When the neutral strontium vacancy (V_Sr) (7-fold site) in Sr8In2P (P-1, no. 2) (33-site supercell) is calculated with HSE, the mean density of states in a window of roughly ±0.4 eV centred on EF is 0.698 states/eV per atom.